Simulation summary

Crystal, Symmetry, Case, Method, Remark, Result
Ti5Mo5Ge3Si3, Cm, "zirconium substitutional on titanium (next to 2 Ge, 2 Mo, 3 Si and 4 Ti), 1/10 substitution", DFT (r2SCAN), -, substitution energy 0.12 eV
Cs2AsTe3, P21/c, "neutral vacant arsenic site, 24-atom host supercell", DFT-PBEsol, -, total spin magnetic moment of the cell 1 μB; max. atomic spin moment ms 0.155 μB
FeCoZn(100) surface, I4mm, slab thickness = 11.4 Å, DFT (r2SCAN), -, calculated energy gap 0.00 eV
hexagonal VB2, -, "aluminum substitutional on vanadium, 1/8 substitution", WC, doubtful: it includes the strain energy of another functional's geometry, substitution energy 2.60 eV
Sn2Ge3SeTe4(100) surface, Imm2, slab thickness = 4.2 Å, DFT (r2SCAN), -, ionization energy 4.52 eV
BaAu2GaGe(100) surface, P4/nmm, slab thickness = 4.6 Å, hybrid DFT (HSE06), doubtful, vacuum work function 2.94 eV
Mn4PSb3, Pm, -, DFT-PBEsol, -, density of states N(E) averaged over approximately EF ± 0.4 eV 0.677 states/eV per atom; spin polarization around the Fermi energy -34.69 %; max. atomic spin moment ms 2.216 μB
HfCo2P2(10-11) surface, P-3m1, slab thickness = 13.9 Å, HISS, doubtful: it includes the strain energy of another functional's geometry, surface energy γ 1.55 J m⁻²
LaNi6Si4, P-6m2, "neutral interstitial hydrogen, vs. pure elements, 33 atoms/cell", hybrid DFT (HSE06), doubtful: it includes the strain energy of another functional's geometry, energy of formation 0.49 eV
Co5NiAg2, Cm, "platinum substitutional on silver (next to 2 Ag and 11 Co), 1/6 substitution", hybrid DFT (HSE06), "doubtful: the cells may be in different spin or electronic states, so their differences needn't come from the stated change", density of states N(E) averaged over approximately EF ± 0.4 eV 0.270 states/eV per atom; spin polarization around the Fermi energy -24.98 %; total spin magnetic moment of the cell 32.52 μB; max. atomic spin moment ms 2.152 μB
CuCrO4, C2/c, "neutral vacant oxygen site (site 2 of 2), 36-atom host supercell", hybrid DFT (HSE06), -, density of states N(E) averaged over approximately EF ± 0.4 eV 0.023 states/eV per atom; spin polarization around the Fermi energy -100 %; total spin magnetic moment of the cell 4 μB; max. atomic spin moment ms 0.753 μB
RbK2SbBr6, R3, -, MGGAC, -, calculated largest energy gap near the Fermi level 3.782 eV; calculated occupied-unoccupied gap 3.782 eV